First-principles data

According to r2SCAN+rVV10 with HSE06 band edges, interstitial S in Rb2AgNbS4 (space group Fddd) (remark: further charges may be stable) has a 300 K emission peak width (FWHM) for capture of a CBM electron by the +1 charge state of 0.33 eV. According to r²SCAN, a (102) slab of Ga6 La1 Pd1 (space group P4/mmm, #123) (terminated by Ga over Ga and Ga) has a work function φ of 4.35 eV. According to r²SCAN, a (112) slab of Ag1 Al4 Au3 Y2 (space group P$\bar{4}$m2, #115) (terminated by AuAl over Y$_2$AgAuAl$_2$) has an azimuthally averaged tensile surface stress of 1.1 N/m. According to r2SCAN with HSE06 band edges, F on O's site in YVO4 (space group I41/amd) (remark: further charges may be stable) has a 300 K emission peak width (FWHM) for capture of a VBM hole by the 0 charge state of 0.73 eV. At the CCSD(T) embedded in RPA+ level, Cl hopping between interstitial positions in ordered zinc blende In$_{0.5}$Ga$_{0.5}$As (q = -1) (remark: The lowest form's or the saddle's largest moves, in the smaller cell and then in HSE06, add up to over 0.8 Å, so HSE06's value is less sure; The program warned of gap_may_close; not checked against measurements) shows a hopping barrier within the (0 0 1) plane of 0.53 eV. At the r²SCAN level, a (11$\bar{2}$0) slab of Mo1 O3 (space group R3c, #161) (terminated by half a plane of O over half a plane of O and O, from the bulk band edges) shows a conduction band minimum below the vacuum level of 6.19 eV. In the lab, Mo1 O3 (Pnma) shows an electron affinity of 6.4 eV. According to r²SCAN, the (001) surface of La5Ti2O12 (space group C2/m) (ending in half a plane of La over 2 O) has an E$_{surf}$ of 0.85 J/m2. According to r2SCAN with HSE06 band edges, Sr on the Sc site in calcium ferrite-type SrSc$_2$O$_4$ (4c site at fractional coordinates (0.07, 0.25, 0.39), growth optimized for forming this defect) (remark: further charges may be stable) has a defect formation energy of the +1 charge state for E$_F$ at the valence band edge of 2.71 eV, a defect formation energy of the 0 charge state for E$_F$ at the valence band edge of 1.99 eV and a defect formation energy of the -1 charge state for E$_F$ at the valence band edge of 3.02 eV.